Simulation summary

## C54 TiSi2 (Fddd), (010) surface, 10.2 Å film
RPBE results
remark: doubtful: it includes the strain energy of another functional's geometry
surface energy: 1.72 J/m^2

## CuAuSb2 (10-10) (P-3m1, no. 164), 7.4-Å-thick slab
PBEsol+D3 results
remark: doubtful: it includes the strain energy of another functional's geometry
surface energy: 0.96 J/m^2

## hafnium oxide (HfO2) (Pbca, no. 61), (001) surface plane, 5.1-Å-thick slab
PET-OMAD-S (machine-learned potential) results
surface energy: 1.63 J/m^2

## hcp Ir (P63/mmc), (10-10) surface, 14.1 Å film
rSCAN results
remark: doubtful: it includes the strain energy of another functional's geometry
surface energy: 2.46 J/m^2

## CoNiSi2 (Pmm2), (110) surface, 6.5 Å film
r²SCAN results
remark: doubtful: it includes the strain energy of another functional's geometry
surface energy: 1.37 J/m^2

## HgCd2SeTe2 (11-20) (P3m1, no. 156), 9.0-Å-thick slab
PBEsol+D3 results
remark: doubtful: it includes the strain energy of another functional's geometry
surface energy: 0.36 J/m^2

## tetragonal rutile tin dioxide (001), 9.7-Å-thick slab
rigid-ion Morse (force field) results
surface energy: 2.50 J/m^2

## Pb2Pd (101) (I4/mcm, no. 140), 6.7-Å-thick slab
GGA-PBEsol results
surface energy: 0.68 J/m^2

## CuInSe2 (R3m), (11-20) surface, 8.2 Å film
GGA-PBEsol results
surface energy: 0.35 J/m^2

## face-centered cubic gold (111), 21.6-Å-thick slab
EAM (force field) results
surface energy: 0.79 J/m^2
lab value: Au (fcc, Fm-3m): mean surface energy 1.4 J/m²

## B2 RuZr (Pm-3m), (110) surface, 13.7 Å film
SevenNet-l3i5 (machine-learned potential) results
surface energy: 1.84 J/m^2

## CaMgGe (F-43m), (110) surface, 19.2 Å film
GGA-PBE results
surface energy: 0.70 J/m^2

## NiFe2 (10-10) (P-3m1, no. 164), 7.0-Å-thick slab
PET-OMat-S (machine-learned potential) results
surface energy: 2.11 J/m^2

## GaInAsSb (11-20) (R3m, no. 160), 6.6-Å-thick slab
GGA-PBE results
surface energy: 0.47 J/m^2

## Al2CaC2 (110) (P2/m, no. 10), 5.0-Å-thick slab
GGA-PBE results
surface energy: 0.36 J/m^2

## SnZrS4 (110) (Imma, no. 74), 7.6-Å-thick slab
LDA results
surface energy: 0.51 J/m^2